Simulation summary

r2SCAN gives the monoclinic ScCoTiSi₂ (010) surface [C2/m, no. 12] (d_slab = 3.9 Å) a density of states within about 0.2 eV of the Fermi level of 0.956 states/eV per atom.

PBEsol gives the tetragonal HfCo₂B₂ (100) surface [I4/mmm, no. 139] (d_slab = 3.4 Å) a density of states within about 0.2 eV of the Fermi level of 1.061 states/eV per atom.

PBEsol gives the (10-10) surface of Zr3CoAl3Sn2 [P-62m] (12.1 Å film) a density of states within about 0.2 eV of the Fermi level of 0.646 states/eV per atom and a largest spin moment on one atom of 0.000 μB.

PBEsol predicts that the rhombohedral Zr₂Ni₃Sn₂ (112̄0) surface [R3m, no. 160] (d_slab = 8.7 Å) has a density of states within about 0.2 eV of the Fermi level of 0.822 states/eV per atom.

WC gives a slab model of the (100) surface of Pt₃Ni (thickness ≈ 8 Å, W substituted for the outermost Ni) a density of states within about 0.2 eV of the Fermi level of 1.109 states/eV per atom.

optB88-vdW predicts that the tetragonal TaNb₂As (110) surface [I4̄, no. 82] (d_slab = 14.5 Å) has a density of states within about 0.2 eV of the Fermi level of 0.823 states/eV per atom.

r2SCAN predicts that the orthorhombic TaNiGe (001) surface [Pnma, no. 62] (d_slab = 7.1 Å) has a density of states within about 0.2 eV of the Fermi level of 0.822 states/eV per atom.

BEEF-vdW gives the hexagonal Pd₂Bi (101̄0) surface [P6̄2m, no. 189] (d_slab = 20.0 Å) a density of states within about 0.2 eV of the Fermi level of 0.504 states/eV per atom.

r2SCAN predicts that the tetragonal SrRuFeGe₂ (100) surface [I4̄m2, no. 119] (d_slab = 4.1 Å) has a density of states within about 0.2 eV of the Fermi level of 0.447 states/eV per atom, a spin polarisation near the Fermi level of 8.84 % and a largest spin moment on one atom of 2.893 μB.

HSE06 predicts that tetragonal Sc₂NiGa [P4/mmm, no. 123] has a density of states within about 0.2 eV of the Fermi level of 0.472 states/eV per atom and a mean Fermi velocity of 5.028 10⁵ m/s.

v2-sregTM gives the rhombohedral ScInO (101̄1) surface [R3̄m, no. 166] (d_slab = 11.8 Å) (remark: doubtful) a density of states within about 0.2 eV of the Fermi level of 0.272 states/eV per atom.

r2SCAN+rVV10 gives the tetragonal FePtNi₂ (100) surface [I4̄m2, no. 119] (d_slab = 3.6 Å) a density of states within about 0.2 eV of the Fermi level of 0.925 states/eV per atom, a spin polarisation near the Fermi level of -63.68 % and a largest spin moment on one atom of 3.390 μB.

optPBE-vdW gives the orthorhombic Nb₆Mo₅Al (001) surface [Immm, no. 71] (d_slab = 20.3 Å) a density of states within about 0.2 eV of the Fermi level of 0.809 states/eV per atom.

HSE06 predicts that the tetragonal Ni₄CuAl₅ (110) surface [P4/mmm, no. 123] (d_slab = 8.2 Å) (remark: doubtful) has a density of states within about 0.2 eV of the Fermi level of 0.323 states/eV per atom.

PBEsol predicts that the (100) surface of Au3SbBi2 [Cmcm] (6.8 Å film) (remark: doubtful) has a density of states within about 0.2 eV of the Fermi level of 0.437 states/eV per atom.

r2SCAN gives the (100) surface of La4Ag2O [I4/mmm] (12.4 Å film) a density of states within about 0.2 eV of the Fermi level of 1.067 states/eV per atom.

PBEsol predicts that the (110) surface of Nb5Mo4 [I4/mmm] (13.6 Å film) has a density of states within about 0.2 eV of the Fermi level of 0.831 states/eV per atom.

HISS predicts that the tetragonal Sc₄CS₃ (100) surface [I4/mmm, no. 139] (d_slab = 10.1 Å) has a density of states within about 0.2 eV of the Fermi level of 0.267 states/eV per atom.

HISS predicts that tetragonal RuCo₂GeSi₂ [P4mm, no. 99] has a density of states within about 0.2 eV of the Fermi level of 0.146 states/eV per atom, a spin polarisation near the Fermi level of 10.96 % and a largest spin moment on one atom of 1.203 μB.

HSE03 gives the tetragonal In₃Te (110) surface [P4/mmm, no. 123] (d_slab = 13.9 Å) a density of states within about 0.2 eV of the Fermi level of 0.328 states/eV per atom.

PBEsol gives the trigonal HgAsP (112̄0) surface [P3m1, no. 156] (d_slab = 10.5 Å) a density of states within about 0.2 eV of the Fermi level of 0.157 states/eV per atom.

TM predicts that a slab model of the (101̄1) surface of Pt₂PdIn₄ (ca. 7 Å thick, in the ordered crystal's own setting) (remark: doubtful) has a density of states within about 0.2 eV of the Fermi level of 0.452 states/eV per atom.

WC gives the trigonal SnNi₂Se₃ (0001) surface [P3̄m1, no. 164] (d_slab = 5.1 Å) a density of states within about 0.2 eV of the Fermi level of 0.647 states/eV per atom.

HISS gives rhombohedral Ta₂NbWC₃ [R3m, no. 160] a density of states within about 0.2 eV of the Fermi level of 0.294 states/eV per atom.

r2SCAN gives the monoclinic Y₅TiN₆ (010) surface [C2/m, no. 12] (d_slab = 10.1 Å) a density of states within about 0.2 eV of the Fermi level of 0.263 states/eV per atom.

LDA gives the orthorhombic V₂Pt (001) surface [Fmmm, no. 69] (d_slab = 17.6 Å) a density of states within about 0.2 eV of the Fermi level of 1.376 states/eV per atom.

r2SCAN gives the orthorhombic ScGe₂ (100) surface [Cmcm, no. 63] (d_slab = 7.7 Å) a density of states within about 0.2 eV of the Fermi level of 0.523 states/eV per atom.

r2SCAN gives the tetragonal Ti₅In₄Al (101) surface [P4/mmm, no. 123] (d_slab = 8.7 Å) a density of states within about 0.2 eV of the Fermi level of 0.854 states/eV per atom.

r2SCAN predicts that a (010) film of La2C2O (about 9 Å thick (on the ordered crystal's own axes), with B for the outermost C) has a density of states within about 0.2 eV of the Fermi level of 0.295 states/eV per atom.

r2SCAN predicts that the (010) surface of Zr2O [Pnnm] (8.5 Å film) has a density of states within about 0.2 eV of the Fermi level of 1.130 states/eV per atom.

r2SCAN gives the monoclinic Pd₅Te (110) surface [C2/m, no. 12] (d_slab = 9.2 Å) a density of states within about 0.2 eV of the Fermi level of 0.620 states/eV per atom.

HSE06 gives the orthorhombic Rh₃GeBi₂ (010) surface [Cmc2₁, no. 36] (d_slab = 10.1 Å) (remark: doubtful: the cell, or its vacuum, may be too small for this result) a density of states within about 0.2 eV of the Fermi level of 0.383 states/eV per atom.